First-principles data

At the ωB97M-V//ωB97X-D3(BJ) level, the gas-phase reaction Ru(C2H5)Cp(CO)2 + SiCl(OSiH3)3 → RuCpCl(CO)2 + Si(OSiH3)3(CH2CH3) (second reactant: a molecular model of a chloride; surface modeled: silica) (remark: not checked against measurements) shows an enthalpy of the singlet transition state for step 2 of 2 relative to the separated reactants at 298 K of 113.8 kJ/mol.
According to PBEsol + Landauer transport, Si at the Σ11 (113)[11̄0] STGB in fcc Ir (substitutional at Ir site, 1.17 solute atoms/nm²) (remark: the same calculation in r2SCAN missed its lab check on pure metals' clean boundaries; may not be converged) has a solute-induced increase in specific grain boundary resistance of 0.074 fΩ m², a specific resistance of 0.352 fΩ m², a mean reflection coefficient for electrons of 41.9 % and a specific Landauer conductance (per unit area) of 1.191 ×10¹⁵ S/m².